Calculated properties

- ordered Ga0.5Al0.5Se0.5S0.5 (space group P3m1, No. 156), +2.4% biaxial strain in the (0001) plane: PBE+D3(BJ) ΔE vs. the undeformed cell 9.297 meV/atom, average in-plane stress (tensile positive) 2.680 GPa
- ordered Hf0.5Ti0.5Cl4 (space group P2, No. 3), -1.5% uniaxial strain along [001]: PBE+D3(BJ) ΔE vs. the undeformed cell 0.262 meV/atom, uniaxial stress σ (positive in tension) -0.209 GPa
- CoCuZn4Hg4 intermetallic (space group Cmm2, No. 35), -3.6% uniaxial strain along [100]: SevenNet-0 (machine-learned potential) ΔE vs. the undeformed cell 5.163 meV/atom, uniaxial stress σ (positive in tension) -2.248 GPa
- antiperovskite Ca3SnO (space group Pm-3m), +1.5% uniaxial strain along [001]: r2SCAN+rVV10 ΔE vs. the undeformed cell 1.849 meV/atom, uniaxial stress σ (positive in tension) 1.635 GPa
- Hf2CuAl3 intermetallic (space group Cm, No. 8), -2% biaxial strain in the (001) plane: PET-MAD-S 1.6 (machine-learned potential) ΔE vs. the undeformed cell 11.35 meV/atom, average in-plane stress (tensile positive) -5.599 GPa
- ordered Cd0.5Zn0.5O (space group Cm, No. 8), -3% biaxial strain in the (001) plane: PET-OMat-S+D3(BJ) (machine-learned potential) ΔE vs. the undeformed cell 9.467 meV/atom, average in-plane stress (tensile positive) -3.634 GPa
- cubic BiRb3 (space group Fm-3m, No. 225), +1.6% uniaxial strain along [110], other dimensions held: DFT-PBEsol ΔE vs. the undeformed cell 0.723 meV/atom, uniaxial stress σ (positive in tension) 0.346 GPa
- silica (space group P6_522, No. 179), +0.75% uniaxial strain along [0001]: BKS (force field) ΔE vs. the undeformed cell 0.278 meV/atom, uniaxial stress σ (positive in tension) 0.679 GPa
- lithium titanium oxide (Li3Ti8O16) (space group P-4m2, No. 115), +3% uniaxial strain along [001], other dimensions held: CHGNet 0.3.0 (machine-learned potential) ΔE vs. the undeformed cell 3.671 meV/atom, uniaxial stress σ (positive in tension) 3.350 GPa
- ordered Ta1.5Nb1.5Pb (space group R32, No. 155), +2.4% biaxial strain in the (0001) plane, other dimensions held: PET-OMAD-S (machine-learned potential) ΔE vs. the undeformed cell 20.65 meV/atom, average in-plane stress (tensile positive) 6.922 GPa
- α-Si3N4 (space group P31c), -1% biaxial strain in the (0001) plane: PET-OMat-S (machine-learned potential) ΔE vs. the undeformed cell 3.201 meV/atom, average in-plane stress (tensile positive) -4.782 GPa
- ZrTiSn2S8, sheet, +1% biaxial strain in its plane: PET-OMAD-S (machine-learned potential) ΔE vs. the undeformed cell 1.848 meV/atom, mean in-plane stress (σ_xx + σ_yy)/2 (negative in compression) 0.777 N/m
- titanium orthosilicate (space group C2, No. 5), +1% biaxial strain in the (010) plane: rigid-ion Morse (force field) ΔE vs. the undeformed cell 0.517 meV/atom, average in-plane stress (tensile positive) 0.608 GPa
- ordered Sn0.25Ge0.375Si0.375 (space group Cm, No. 8), -0.8% uniaxial strain along [001]: DFT-PBE ΔE vs. the undeformed cell 0.538 meV/atom, uniaxial stress σ (positive in tension) -0.749 GPa
- ordered Sc0.5In0.5N (space group P3m1, No. 156), -1.5% biaxial strain in the (0001) plane: PET-OMat-S+D3(BJ) (machine-learned potential) ΔE vs. the undeformed cell 4.699 meV/atom, average in-plane stress (tensile positive) -3.408 GPa
- alpha-bismuth triborate, -2.4% uniaxial strain along [001], other dimensions held: DFT-PBEsol ΔE vs. the undeformed cell 4.885 meV/atom, uniaxial stress σ (positive in tension) -5.191 GPa